crystal  symmetry  method  (V_xx − V_yy)/V_zz at the Mg site
MgTiAu2  Pmmm  DFT-r2SCAN  0.27